DFT results

| formula | space group | system | functional | atomic volume [Å³/atom] |
|---|---|---|---|---|
| CdHgSeTe | P3m1 | - | PBE | 33.5 |
| Ga2AsBi | P-4m2 | at 0.5 GPa | r2SCAN | 22.5 |
| AlB7N8 | Pmm2 | at 2 GPa | SevenNet-l3i5+D3(BJ) (machine-learned potential) | 9.2 |
| BaSnPCl | R3m | - | PW91 | 32.9 |